{"compound": "film of Pd(001) on Hf-ended orthorhombic perovskite-structured SrHfO3(101)", "method": "r2SCAN+rVV10 with HSE06 band edges", "electron barrier [eV]": 3.24}
{"compound": "ErAu on Si(001)", "method": "r2SCAN with HSE06 band edges", "remark": "this method failed its lab check; 4f levels left out", "electron barrier [eV]": 0.11, "hole barrier [eV]": 1.01}